Simulation summary

We ran PET-OMat-S+D3(BJ) (machine-learned potential) on Y₃Sc₄N₇ [#12] and found that its volume is 12.6 Å³/atom. We ran PBE+D3(BJ) on AgAlOSe [Pmm2] and found that its longest distance from Ag to its first shell of neighbours is 2.906 Å.